Simulation summary

## LiNbO3-type MgSnO3
a search for surface states (r2SCAN) results
surface band gap (semilocal DFT): 1.81 eV

## orthorhombic MgSn2O5 [Cmcm, orthorhombic]
a search for surface states (r2SCAN) results
surface band gap (semilocal DFT): 2.56 eV

## chalcopyrite CdSiP2
a search for surface states (r2SCAN) results
remark: may differ on a face or cut of like energy
surface band gap (semilocal DFT): 1.27 eV

## tetragonal TlInTe2 [I4/mcm, tetragonal]
a search for surface states (r2SCAN+rVV10) results
remark: may differ on a face or cut of like energy
surface band gap (semilocal DFT): 0.71 eV

## monoclinic Ag2HgSiTe3Se [Cm, monoclinic]
a search for surface states (r2SCAN+rVV10) results
remark: may differ on a face or cut of like energy; a learned potential puts a cut that couldn't be used 0.05 J/m² lower; a narrow gap among heavy atoms, without spin-orbit coupling
surface band gap (semilocal DFT): 0.51 eV

## tetragonal ordered CdGe0.5Si0.5As2 [I-4, tetragonal]
a search for surface states (r2SCAN) results
remark: may differ on a face or cut of like energy
surface band gap (semilocal DFT): 0.58 eV

## hexagonal LuGaO3 [P63cm, hexagonal]
a search for surface states (r2SCAN) results
surface band gap (semilocal DFT): 3.19 eV

## rhombohedral CdInAsS [R3m, rhombohedral]
a search for surface states (r2SCAN+rVV10) results
remark: may differ on a face or cut of like energy
surface band gap (semilocal DFT): 0.53 eV

## cubic Zr3Al3N [Fd-3m, cubic]
a search for surface states (r2SCAN, from the crystal's gap and with no slab) results
remark: with no slab calculated
surface band gap (semilocal DFT): 0.00 eV